Simulation summary

Calculations on Fr2AgBi (Cmcm, no. 63) with r2SCAN+rVV10 shifted to the HSE06 gap yield a theoretical optical absorption onset relative to Eg of 0.64 eV, a direct absorption edge (α = 10 μm⁻¹) of 1.89 eV, an α_dir(589 nm) of 27 per μm and a maximum theoretical PV efficiency for a 0.5-micrometer-thick absorber (direct absorption only) of 15.7 %. Calculations on La3Pd7Ge4 (C2/m, no. 12) with DFT (r2SCAN) yield a density of states at the Fermi level of 0.48 per eV per atom. With DFT (r2SCAN), we obtain for Ag5SeF2 (Cm, no. 8) a mean atomic volume of 16.9 Å^3/atom. Calculations on Cs6PbF8 (R-3) with DFT (r2SCAN) yield a distance to the convex hull of 36 meV per atom, a cohesive energy (E_coh) of 3.70 eV/atom, a crystallographic density Dx of 5.09 g/cm³ and a spin-orbit-corrected formation energy per atom of -2.748 eV/atom. With DFT (r2SCAN), we obtain for Mn(BH4)2 (I4_1/acd, no. 142) a mean atoms-in-molecules (AIM) basin volume for Mn of 11.8 Å3, a mean atoms-in-molecules (AIM) basin volume for B of 3.6 Å3 and a mean atoms-in-molecules (AIM) basin volume for H of 8.6 Å3. Calculations on KAgBiCl5 (C2/c, no. 15) with r2SCAN with spin–orbit coupling yield a spin splitting ΔEVB of 0.00 meV, a spin-splitting coefficient αVB of 0.00 eV Å, a conduction band spin-splitting energy of 0.00 meV and a CB spin-splitting coefficient α of 0.00 eV Å. Calculations on CaAl2O(BO3)2 (R-3c) with DFT (r2SCAN) yield a basal-plane hole effective mass of 19 m0 and a hole effective mass along [001] of 7.7 m0. With DFT (r2SCAN), we obtain for Y2CuAg (P4/mmm, no. 123) a density of states at the Fermi level of 0.56 per eV per atom. With DFT (r2SCAN), we obtain for Zr6MoPd (I4/mmm, no. 139) a R(450 nm) of 57 %, a R(550 nm) of 59 %, a R(633 nm) of 61 % and a R(650 nm) of 61 %. Calculations on ErPd2Ge (Pnma, no. 62) with DFT (r2SCAN) yield a Ge 4p orbital occupancy per atom of 3.0 and an occupied Ge 4p band centre relative to EF of -3.63 eV. Calculations on C8H5NO2 (P-1, no. 2) with r2SCAN+rVV10 yield a distance to the convex hull of 336 meV per atom, a cohesive energy (E_coh) of 5.36 eV/atom and a crystallographic density Dx of 1.55 g/cm³. Calculations on NaBaP3O6N3H3 (C2/m, no. 12) with DFT (r2SCAN) yield a ⟨q_Bader⟩(Na) of 0.90 e, a ⟨q_Bader⟩(Ba) of 1.71 e, a ⟨q_Bader⟩(P) of 3.76 e, a ⟨q_Bader⟩(O) of -1.57 e, a ⟨q_Bader⟩(N) of -1.96 e and a ⟨q_Bader⟩(H) of 0.47 e. Calculations on Ca3PtSn3Ge2 (P-62m, no. 189) with DFT (r2SCAN) yield a shear modulus of 16.4 GPa, a Young's modulus E of 45.1 GPa, a Poisson's ratio σ of 0.38, a crystallographic density Dx of 6.35 g/cm³, a bulk modulus of elasticity of 62.3 GPa and a Ranganathan–Ostoja-Starzewski anisotropy index of 7.2. With hybrid DFT (HSE06), we obtain for TlGeON (Pca2_1, no. 29) a theoretical bandgap energy of 3.47 eV. Calculations on RaGdSi4N7 (P6_3mc, no. 186) with hybrid DFT (HSE06) yield a theoretical Eg (direct) of 4.19 eV and a theoretical Eg (with SOC) of 3.98 eV. Calculations on Nb12AuGa3 (Pmmm, no. 47) with DFT (r2SCAN) yield an E_form of -0.21 eV/atom. Calculations on BaCo(AsO4)2 (R-3, no. 148) with r2SCAN+U yield a basal-plane hole effective mass of 9.3 m0 and a hole effective mass along [001] of 48 m0. With DFT (r2SCAN), we obtain for YSc2Rh3 (P4/mmm, no. 123) an EFG Vzz (Y) of -3.53 ×10²¹ V/m², an EFG asymmetry (Y) of 0.00, an EFG Vzz (Sc) of -0.17 ×10²¹ V/m², an EFG asymmetry (Sc) of 0.00, an absolute value of the nuclear quadrupole coupling constant of scandium of 0.918 MHz and a highest NQR transition frequency for Sc of 0.197 MHz. With DFT (r2SCAN), we obtain for BaLa8Ir5 (C2/m, no. 12) a mean atomic volume of 34.0 Å^3/atom. With r2SCAN+rVV10, we obtain for EuBi3O4Cl3 (I4mm, no. 107) a NN Bi–O separation of 2.22 angstrom, a NN Eu–O separation of 2.43 angstrom, a NN Eu–Cl separation of 3.04 angstrom and a NN Bi–Cl separation of 3.07 angstrom. Calculations on Hf3Zn4Al2 (C2/m, no. 12) with DFT (r2SCAN) yield an imaginary dielectric function ε2 (interband only) at 3 eV of 14 and an imaginary dielectric function ε2 (interband only) at 5 eV of 12. With DFT (r2SCAN), we obtain for V2Co3Ru (Cmmm) a Fermi-level DOS projected onto V 3d orbitals (per eV per V atom) of 0.98, a Fermi-level DOS projected onto Co 3d orbitals (per eV per Co atom) of 0.49 and a Fermi-level DOS projected onto Ru 4d orbitals (per eV per Ru atom) of 0.67. With r2SCAN+rVV10, we obtain for Ba2GeSb2 (P21/c) a mean atomic volume of 36.3 Å^3/atom. With DFT (r2SCAN), we obtain for AgRuO3 (R-3c) a theoretical dE_g^dir/d ln V of 1.65 eV, a log-log slope of magnetic moment versus volume of 0.28 and a bulk modulus of elasticity of 106 GPa.